Calculated properties

LDA run on HfCl (hafnium monochloride) in R3̄m (remark: doubtful: it includes the strain energy of another functional's geometry) finished: enthalpy of formation = -1.47 eV atom⁻¹
PBEsol run on WTe₂ (tungsten ditelluride), two-dimensional (2D) nanosheet, +1% biaxial strain in its plane finished: mean nearest-neighbour distance = 2.719 angstrom, z_max − z_min of the atomic positions = 3.599 angstrom, shortest Te–neighbor distance in the first coordination shell = 2.719 angstrom, first-shell Te bond distance (max.) = 2.719 angstrom